Bi₃SbSSeTe₄ (Cm, No. 8) by SevenNet-0+D3(BJ) (machine-learned potential) (remark: doubtful: the cell and its end members may not have kept one structure) → energy of mixing from Sb4SSeTe4 and Bi4SSeTe4 in the Cm structure 6.623 meV/atom